Calculated properties

According to r²SCAN, palladium incorporated on the zinc sublattice in kesterite-type CZGeS (1 in 5) has an energy of substitution of 2.03 eV.
At the PBEsol+DMFT level, HfNiP (P-6m2) shows a maximum PM-phase persistent d-shell moment of 0.034 μB and a max. instantaneous d moment of 0.984 μB.
At the r²SCAN level, In substituting for Cd in MgCd2ZnO4 (C2/m) (1 in 8) shows a calculated largest spacing between adjacent energy levels near the Fermi level of 1.042 eV and a calculated gap between the highest occupied and lowest unoccupied levels of 0.000 eV.
According to HSE06, the Mn2Co3Al(010) surface (#65) (17.8 Å film) has a calculated Eg of 0.00 eV.